{"compound": "orthorhombic TbSbS3", "space_group": "Cmc21", "method": "DFT-r2SCAN", "remark": "4f levels left out", "theoretical bandgap [eV]": 1.6}
{"compound": "K4Na2Ir2O7", "space_group": "C2/m", "method": "DFT-r2SCAN", "theoretical bandgap [eV]": 0.9}
{"compound": "orthorhombic ordered NaI0.75Br0.25", "space_group": "Cmcm", "method": "DFT-PBE", "ρ_calc [g/cm³]": 3.32, "ΔE vs. competing phases [meV/atom]": 18, "cohesive energy [eV per atom]": 2.54}
{"compound": "cubic Na2Po", "space_group": "Fm-3m", "method": "HSE06's gap, shifted by Allen-Heine-Cardona theory (PBEsol) and a learned potential's expansion (of a structure that only it relaxed)", "theoretical band gap at room temperature [eV]": 1.76}
{"compound": "Rb2AgCrCl6", "space_group": "P-3m1", "method": "r2SCAN+rVV10", "ρ_calc [g/cm³]": 3.39, "ΔE vs. competing phases [meV/atom]": 17, "cohesive energy [eV per atom]": 3.37}
{"compound": "Np2MgIr3", "space_group": "P63/mmc", "method": "DFT-r2SCAN", "V/N [A^3/atom]": 18}
{"compound": "tetragonal Mg2CoF6", "space_group": "P42/mnm", "system": "element: Co", "method": "PBEsol+U+V (U and V by linear response)", "PBEsol+U+V band gap [eV]": 5.80}
{"compound": "orthorhombic Bi2SiO5", "space_group": "Aem2", "system": "no spin", "method": "DFT-r2SCAN", "V/N [A^3/atom]": 14}
{"compound": "RbGdO2", "space_group": "Fd-3m", "method": "DFT-PBE", "formation energy [eV per atom]": -2.5}
{"compound": "tetragonal TlAlF4", "space_group": "P4/mmm", "method": "DFT-HSE06", "theoretical direct band gap [eV]": 5.54}
{"compound": "orthorhombic TaW2B2C", "space_group": "Cmmm", "method": "DFT-r2SCAN", "net spin moment [μB/atom]": 0.0}
{"compound": "monoclinic Li3Fe2PdF12", "space_group": "P21/c", "method": "r2SCAN+U", "V/N [A^3/atom]": 11}
{"compound": "cubic Hg2Ni2OF6", "space_group": "Fd-3m", "method": "r2SCAN+U+rVV10", "formation energy [eV per atom]": -1.8}
{"compound": "rhombohedral NdCuO2", "space_group": "R-3m", "method": "DFT-r2SCAN", "remark": "4f moments left out", "net spin moment [μB/atom]": 0.0}
{"compound": "monoclinic Rb9Cr2P4H5", "space_group": "C2/m", "method": "r2SCAN+rVV10", "V/N [A^3/atom]": 32}
{"compound": "orthorhombic Sr2RuTcO6", "space_group": "Cmcm", "method": "a study of an altermagnet's splitting in HSE06 (with r2SCAN's k-mesh correction)", "mean altermagnetic spin-splitting energy calculated with the HSE06 hybrid functional [eV]": 0.015}